Simulation summary

Q: What does r²SCAN+rVV10 give for PdGeS2Se (C2/m) (+1.5% biaxial strain parallel to (010), zero out-of-plane strain)?
A: The m_h* (harmonic average over directions) is 1.444 m_e, the strain energy E_s is 1.095 meV/atom and the mean in-plane normal stress in the tension-positive convention is 0.610 GPa.

Task: estimate the rVV10 result for C5RuSe5 (C2/c).
Answer: m_h* (harmonic average over directions) 1.030 m_e